Calculated properties

Crystal  Symmetry  System  Method  Computed E_g (direct) [eV]
Cd2HgMgS4  I-42m  +0.5% biaxial strain parallel to (001)  rev-vdW-DF2  1.047